Calculated properties

Task: estimate the DFT-r2SCAN result for the Cu-O pair (Cu on Mo's site and interstitial O) in Mo [Im-3m] (108-site supercell, 1.96 Å apart, sharing no host neighbours, O beside 5 Mo) (remark: not checked against measurements; the interaction reaches far, so further shells and periodic images may matter).
Answer: binding energy Eb (positive values indicate an attractive interaction) 1.046 eV

Q: What does RPBE on rescaled r2SCAN geometries give for a pair of substitutional Zn and F atoms on the Cu sublattice of Cu (copper) [Fm-3m] (108-site supercell, 2.64 Å apart, on lattice sites 2.53 Å apart, sharing 2 host neighbours) (remark: the same calculation in r2SCAN missed its lab check on indium's pairs in Cu and Ag)?
A: The binding energy Eb (positive values indicate an attractive interaction) is 0.091 eV.